Computed values

initially clean Ru(10-10) surface with O at a coverage of 6.5 × 10¹⁴ cm⁻², recoil ejection of O from the surface, outermost O atom with 3 O-Ru bonds to the surface, recoil along the outward surface normal, 0.92 nm² cell, 0 K by DFT (r2SCAN) -> average O-Ru bond length to the surface before the kick 2.02 Å, pre-kick Bader charge of the kicked O -0.79 e, average QTAIM charge of the Ru atoms directly bonded to it before the impulse 0.40 e